Formula  Case  Functional  Remark  Harmonic frequency [cm^-1]
hydroxylated (101) face of α-cristobalite SiO2 with 4.9 OH nm⁻² present as single silanols  band of the O-H stretch of hydrogen-bonded OH bonded to Si (one mode per cell) at the reacting site after the step O-SiMe3* + AlCl3 → O-AlCl2* + SiMe3Cl (earlier: SiMe3(NMe2) binds at O-H and loses NMe2 as HNMe2), 1.6 nm² cell  rev-vdW-DF2  such values missed their lab check in r2SCAN+rVV10; the product may have lower forms  3464